Computed values

| Compound | Space group | Case | Theory | Result |
|---|---|---|---|---|
| tetragonal Sc4AlN5(110) slab | I4/mmm | film thickness 8.9 Å | DFT (LDA) | electron affinity (EA) 3.35 eV |
| trigonal Ti2NbMoN4 | P-3m1 | neutral Mo vacancy (V_Mo), 32-atom host supercell, chemical potentials taken from the elemental phases | DFT-PBEsol | formation energy E_f 3.06 eV |
| rhombohedral TaNbC2(11-20) slab | R-3m | film thickness 7.9 Å | DFT-PBEsol | mean nearest-neighbor separation 2.141 angstrom; vertical distance between the film's topmost and bottommost nuclei 6.298 angstrom; shortest interatomic distance d_min 2.072 angstrom |
| tetragonal TiReFeCo(110) slab | P4mm | film thickness 8.3 Å | DFT (LDA) | mean nearest-neighbor separation 2.325 angstrom; vertical distance between the film's topmost and bottommost nuclei 6.651 angstrom; shortest interatomic distance d_min 2.296 angstrom |